Compound, Symmetry, System, Functional, Remark, Result
alpha-quartz SiO2, P3_221, "carbon incorporated on the oxygen sublattice complexed with a potassium interstitial, charge -1, atom: Si with 3 O at 1.64 to 1.68 Å and 1 C at 1.75 Å, part of the defect", r²SCAN ΔSCF, such values missed their lab check; the frozen core may make Si's shifts 10 to 20% too large, "Si 2p XPS chemical shift relative to the defect-free host -2.01 eV; Si 2p BE shift due to initial-state effects, relative to the perfect lattice -1.55 eV; final-state term of the Si 2p CLS (referenced to the defect-free bulk) -0.46 eV"
Si4O5N2 on Si(001), -, Si atom (bonded to 2 O at 1.62 to 1.64 Å and 2 N at 1.70 to 1.78 Å; bonded to the added O; 3.5 Å into the amorphous Si4O5N2 from the interface) at an N dangling bond (backed by two Si) with O in place of the N (charge 0; 3.6 Å into the amorphous Si4O5N2 from the interface) in a stack, r²SCAN ΔSCF on HSE06 geometries, atoms' shifts narrowly missed their lab check; one small model of the interface; the frozen core made Si's shifts 12% too large in test molecules; includes this model's interface dipole, ΔBE(Si 2p) vs. the interior mean of defect-free Si 3.26 eV